Computed values

[HSE03] ScTiIr (P-62m): volume = 18 Å^3/atom
[GGA-PBEsol] orthorhombic B4P2AsSb (Amm2, #38): volume = 14 Å^3/atom
[HISS] tetragonal CsMg4PAs2 (P4/mmm, #123), at 4.5 GPa: volume = 23 Å^3/atom
[HSE12] orthorhombic La2PtAuZn4 (Amm2, #38): volume = 21 Å^3/atom
[BEEF-vdW] VP2 (C2/m): volume = 14 Å^3/atom
[GGA-PBEsol] cubic BaSr (Pm-3m, #221): volume = 55 Å^3/atom
[GGA-PBEsol] rhombohedral SrCa3Pt6Zn2 (R3m, #160): volume = 18 Å^3/atom
[HSE06] trigonal SrErAu2Ga2 (P-3m1, #164): volume = 23 Å^3/atom